Simulation summary

tetragonal Au1 Bi1 Pd14 (P4/mmm), neutral Pd-site vacancy (site 2 of 5), 32-atom supercell, referenced to the pure elements by r²SCAN+SOC => defect formation energy 1.42 eV